Computed values

When CrISe (No. 156) is calculated with r2SCAN+rVV10 fit to orders, Monte Carlo, the magnetic ordering temperature T_ord (total-energy mapping method) is 249 K.
We ran r2SCAN+rVV10 fit to orders, Monte Carlo on vanadium(III) oxybromide (No. 59) and found that its magnetic ordering temperature T_ord (total-energy mapping method) is 26 K.